{"compound": "(110) Pb6S3SeTe2 surface", "space_group": "No. 10", "system": "3.8 Å thick film", "method": "PBE", "ionization potential (IP) [eV]": 4.20}
{"compound": "CsAgBr2", "space_group": "No. 11", "system": "Te atom occupying a Br lattice site (4-fold site), 1 in every 16 substituted", "method": "PBEsol", "cell spin magnetic moment [μ_B]": 1, "maximum local spin moment [μ_B]": 0.195}
{"compound": "Sr2TiSnO6", "space_group": "I4/m", "system": "(100) surface, 11.3 Å film", "method": "PBE", "ionization potential (IP) [eV]": 6.19}
{"compound": "3C-carborundum", "space_group": "No. 216", "method": "PBE", "polycrystalline longitudinal sound velocity [km/s]": 12.07, "speed of sound (shear waves, polycrystal) [km/s]": 7.679, "Debye characteristic temperature from elastic data [K]": 1148, "measured": "longitudinal speed of sound 11.2 km/s (cubic), Debye temperature 1200 K (3C, quoted as acoustic-phonon Debye temperature, approximate); SiC (phase not stated): transverse speed of sound 7.49 km/s"}
{"compound": "(11-20) ordered NiAs0.5Sb0.5 surface", "space_group": "No. 187", "system": "3.8 Å thick film", "method": "PBEsol", "work function Φ [eV]": 4.44}
{"compound": "AgCl", "space_group": "P63mc", "system": "(10-10) surface, 10.9 Å film", "method": "PBEsol", "ionization potential (IP) [eV]": 6.41, "measured": "AgCl (Fm-3m): ionisation energy 6 eV (photoemission threshold)"}
{"compound": "(110) CoPd2Ni surface", "space_group": "No. 25", "system": "8.5 Å thick film", "method": "WC", "work function Φ [eV]": 5.00}
{"compound": "SiGe7", "space_group": "P-43m", "method": "HSEsol", "calculated bandgap [eV]": 0.80}